Within r²SCAN+rVV10, Al2 As3 Ga1 Si4 (#160) is found to have a magnetization M of 0.0 μB/atom.

Within r²SCAN+rVV10, Y3SbTe2 (Immm) is found to have a magnetization M of 0.0 μB/atom.

rock-salt yttrium antimonide (#225) was studied in DFT-r2SCAN, where its magnetization M equals 0.0 μB/atom.

Ac1 Ba1 C4 Co1 Ni1 (#76) was studied in r²SCAN+rVV10, where its magnetization M equals 0.0 μB/atom.

tetragonal copper(I) iodide was studied in optB86b-vdW, where its magnetization M equals 0.0 μB/atom.

magnesium acetylide (#136) was studied in DFT-HSE06, where its magnetization M equals 0.0 μB/atom.

ordered SiTe0.5S1.5 (#5) was studied in r²SCAN+rVV10, where its magnetization M equals 0.0 μB/atom.

Within r²SCAN+rVV10, Ba1 Cu1 Sc1 Se2 Te1 (#63) is found to have a magnetization M of 0.0 μB/atom.

ordered W1.5Mo1.5S10 (#6) was studied in vdW-DF-cx, where its magnetization M equals 0.0 μB/atom.

Within r²SCANh, Au1 Ba1 Sb1 Sr1 (#129) is found to have a magnetization M of 0.0 μB/atom.

Within DFT-HSE06, MgTaNbO4 (Pmma) is found to have a magnetization M of 0.0 μB/atom.

K2 Si1 Te4 Zn1 (#121) was studied in DFT-r2SCAN, where its magnetization M equals 0.0 μB/atom.

Within r²SCAN+D4, H1 La2 O2 P1 (#44) is found to have a magnetization M of 0.0 μB/atom.

Within r²SCAN+rVV10, Bi1 O8 Tl1 W2 (#82) is found to have a magnetization M of 0.0 μB/atom.

Within r²SCAN+rVV10, Cd2 O1 Sc2 (#227) is found to have a magnetization M of 0.0 μB/atom.

In3 Te4 (#166) was studied in rev-vdW-DF2, where its magnetization M equals 0.0 μB/atom.